Computed values

CMo2NTi2 [Imm2, No. 44] by DFT (LDA) => formation energy from the elements -0.76 eV atom⁻¹
WRh2 [Cmcm] by DFT-PBEsol => formation energy from the elements -0.27 eV atom⁻¹
Cu2MgPt [P4/mmm, No. 123] by WC => formation energy from the elements -0.38 eV atom⁻¹
Sc6Si2SnTe3 [C2/m, No. 12] by DFT-r2SCAN => formation energy from the elements -1.06 eV atom⁻¹
IrNaS2 [P-3m1, No. 164] by DFT-PBEsol => formation energy from the elements -0.75 eV atom⁻¹
Sr2SI2 [P-3m1] by RPA@r²SCAN => formation energy from the elements -2.26 eV atom⁻¹
Ca2NiRh3 [R-3m, No. 166] by PET-OMat-S (machine-learned potential) => formation energy from the elements -0.38 eV atom⁻¹
AcHKP [P4/nmm, No. 129] by r²SCAN+SOC (remark: doubtful: it includes the strain energy of another functional's geometry) => formation energy from the elements -0.82 eV atom⁻¹